Simulation summary

[r2SCAN+rVV10] Mg2TiNiH6 (P4/mmm): highest magnetic moment on any atom = 0.57 μB, saturation magnetization = 0.00 T, unsigned degree of spin polarisation at E_F = 0.0 %, lowest energy among non-FM spin configurations, referenced to FM = -62 meV per magnetic atom